1. clean W(110) surface, surface W atom (bonded to 10 W, and to Al of the adsorbate; level with the adsorbate-free surface's top heavy atom; one of 2 alike) beside the adsorbed product of the step AlHMe2 → AlMe2* + H*, coverage 0.88 per nm²: r²SCAN+rVV10 (remark: the product may have lower forms) W-W bond length (min) 2.67 angstrom, length of the longest tungsten–tungsten bond 3.24 angstrom, bond length between surface W and adsorbate Al 2.67 angstrom